Simulation summary

## YAl2N3 [Cmc21]
r2SCAN results
shear modulus: 82 GPa
Young's modulus: 214 GPa